Calculated properties

With r²SCAN, we obtain for the (10-11) facet of Pt2Au3 (R-3m) (t_film = 9.8 Å) a work function of 5.41 eV. Calculations on the (100) facet of YZrBi (I4/mmm) (t_film = 4.3 Å) with PBEsol yield a work function of 3.59 eV. Calculations on the (100) facet of Pd13Sn2 (P-1) (t_film = 9.0 Å) with HSEsol yield a work function of 4.92 eV. With r²SCAN, we obtain for the (110) facet of Pt4Pd5Zn4 (I4/m) (t_film = 6.8 Å) a work function of 4.97 eV. Calculations on the (010) facet of Au3Ag2CuIn2 (Cm) (t_film = 6.0 Å) with HSE06 yield a work function of 4.37 eV. Calculations on the (11-20) facet of Ba2In6Sn (P-3m1) (t_film = 13.5 Å) with r²SCAN+SOC yield a work function of 3.71 eV. Calculations on the (110) surface of Zr2InAl (Pmmm) (5.0 Å film) with PBEsol yield a work function of 4.25 eV. Calculations on the (100) facet of Pt5Ni4 (C2/m) (t_film = 8.0 Å) with PBEsol yield a work function of 4.99 eV. With r²SCAN, we obtain for the (11-20) facet of Hf2S (P-3m1) (t_film = 6.8 Å) a work function of 3.36 eV. Calculations on the (11-20) surface of CaPtAl2 (R3m) (4.3 Å film) with LDA yield a work function of 3.02 eV. Calculations on the (100) facet of RuB2 (Pmmn) (t_film = 8.6 Å) with PBEsol yield a work function of 5.14 eV. Calculations on the (110) facet of CsCl-type RhGa (t_film = 6.4 Å) with r²SCAN yield a work function of 4.81 eV. With r²SCAN, we obtain for a (110) film of LaYInGa (about 8 Å thick, with Pb for the outermost In) a work function of 3.80 eV. With r²SCAN, we obtain for the (10-11) facet of MgAg3Ga3 (R-3) (t_film = 12.2 Å) a work function of 4.16 eV. With PBEsol+SOC, we obtain for the (100) facet of YMn2B2 (I4/mmm) (t_film = 3.4 Å) a work function of 3.15 eV. With LDA, we obtain for the (100) surface of YSc2Sb3 (I4/mmm) (6.3 Å film) a work function of 4.06 eV. Calculations on the (110) facet of V2MoCr (P4/mmm) (t_film = 8.4 Å) with PBEsol yield a work function of 4.73 eV. With r²SCAN+SOC, we obtain for the (100) facet of NbPd (C2/m) (t_film = 18.1 Å) a work function of 4.30 eV. Calculations on a 2D form of Nb3Br8 (P-3m1) (1-layer-thick film) with r²SCAN+D3(BJ)-ATM (remark: doubtful) yield a work function of 4.50 eV. Calculations on the (001) facet of Ba2Sr8Mg (C2/m) (t_film = 8.7 Å) with PBEsol yield a work function of 2.68 eV. Calculations on a (001) film of Pd2Al (about 15 Å thick) with HSE06 yield a work function of 4.76 eV. With r²SCAN, we obtain for the (110) facet of Pt3AuZn4 (P4/mmm) (t_film = 4.0 Å) a work function of 4.76 eV. With r²SCAN+SOC, we obtain for the (010) facet of ScZnSn (Pnma) (t_film = 6.4 Å) a work function of 4.14 eV. Calculations on Cl substituting for S (3-fold site) in a sheet of ZrS3 (16.7% Cl) with LDA (remark: doubtful: the k-mesh, or the interpolation on it, may be too coarse) yield a work function of 5.19 eV. Calculations on the (100) surface of IrCuZnGa (I-4m2) (7.6 Å film) with PBEsol yield a work function of 4.56 eV. With HSE06, we obtain for the (100) facet of MgHf2Ni2 (P4/mbm) (t_film = 7.2 Å) a work function of 4.00 eV. Calculations on the (010) facet of Sc6Ge2PTe3 (C2/m) (t_film = 11.8 Å) with HSE06 yield a work function of 3.91 eV. Calculations on a (001) film of IrGeSe (about 14 Å thick (on the ordered crystal's own axes), with S for the outermost Se) with r²SCAN yield a work function of 4.78 eV. With HSE12, we obtain for the (11-20) facet of Sc4Zn3Al (R-3m) (t_film = 4.7 Å) a work function of 3.65 eV. With PBEsol+SOC, we obtain for the (11-20) facet of BaNi3 (R-3m) (t_film = 6.1 Å) a work function of 3.14 eV. With PBEsol, we obtain for the (010) facet of WAg (Cmme) (t_film = 8.9 Å) a work function of 4.76 eV. With HSE06, we obtain for the (101) facet of Ag2Cu7 (I4/mmm) (t_film = 10.9 Å) a work function of 4.20 eV.